r2SCAN run on Y₂Pt₅Cu₅ (Pmmm, no. 47) finished: interband ε2 (3 eV) = 11, interband ε2 (5 eV) = 4.6
r2SCAN run on Nb₂Ge (I4/mcm, no. 140) finished: interband ε2 (3 eV) = 15, interband ε2 (5 eV) = 9.9
r2SCAN run on Hf₅Ga₃ (P6₃/mcm, no. 193) finished: interband ε2 (3 eV) = 9.9, interband ε2 (5 eV) = 7.1
r2SCAN+rVV10 run on La₄RhSe₃ (Cmmm, no. 65) finished: interband ε2 (3 eV) = 7.1, interband ε2 (5 eV) = 8.8